Simulation summary

According to PBE, a (100) slab of Al3Sn [I4/mmm, no. 139] (thickness t = 10.6 Å) has a mean density of states in a window of roughly ±0.2 eV centred on EF of 0.402 states/eV per atom.
According to LDA (VWN), the (11-20) surface of TlIn [R-3m] (10.4 Å film) (remark: doubtful: it includes the strain energy of another functional's geometry) has a specific surface energy of 0.48 J m⁻².
According to rev-vdW-DF2, a P atom occupying a Si lattice site (site 5 of 6) in NbSi6C7 [R3m, no. 160] (P doping level: 16.7%) has a mean density of states in a window of roughly ±0.4 eV centred on EF of 0.207 states/eV per atom.
According to PBEsol, a (001) slab of MgSiO3 [C2/m, no. 12] (thickness t = 16.5 Å) has an ionization energy of 6.08 eV.
At the LDA level, Sr substituting for La in LaPd2Sb2 [P4/nmm] (1 in 6) shows a mean density of states in a window of roughly ±0.4 eV centred on EF of 0.399 states/eV per atom.
At the PBE+D3 level, a neutral Ga monovacancy (site 1 of 8) in Ga8Se7S [P1, no. 1] (cell size N_atoms = 32) (remark: doubtful) shows a cell spin magnetic moment of 0.289 Bohr magnetons and a largest single-site spin moment (m_max) of 0.032 Bohr magnetons.
At the PBEsol level, LiSc3 [Pm-3m, no. 221] shows a D_calc of 2.630 g/cm³, an average nearest-neighbor distance of 3.163 Å, a lattice constant a of 4.474 Å, a mean nearest-neighbour (NN) distance of scandium for a coordination number of 12 of 3.163 Å and a mean nearest-neighbour (NN) distance of lithium for a coordination number of 12 of 3.163 Å.
According to r²SCAN, a (11-20) slab of In2PAs [R3m, no. 160] (thickness t = 8.6 Å) (remark: doubtful: it includes the strain energy of another functional's geometry) has a specific surface energy of 0.61 J m⁻².